1. MoVTe4 (molybdenum vanadium telluride) (space group #187), under uniaxial strain of -1.5% in the [1-100] direction: HSE06 magnetic moment per atom 0.17 μB per atom
2. auricupride (AuCu3): LDA calculated band gap 0.00 eV; vs measured: band gap = 0 eV (a metal, no gap)
3. Ba2InO3F (space group P4/nmm), +2% biaxial strain in the (001) plane, other dimensions held: r²SCAN+rVV10 calculated direct gap E_g,dir 3.135 eV
4. KZrO3 (space group C2/m): PBEsol (remark: doubtful: two programs disagree under PBEsol) calculated band gap 3.24 eV
5. elpasolite Cs2KAlF6: LDA formation energy per atom -3.43 eV per atom
6. Ti5Pb (space group Cmmm): PBEsol density of electronic states g(E) within roughly 0.2 eV on either side of the Fermi level 1.266 states/eV per atom
7. NbMoSSe3 (space group #156): PBEsol (remark: doubtful: it includes the strain energy of another functional's geometry) formation energy per atom -0.81 eV per atom
8. Mg-Ni-Cu-Sn compound MgNiCuSn (space group #216): PBEsol elastic-constant Debye temperature T_D 324.4 K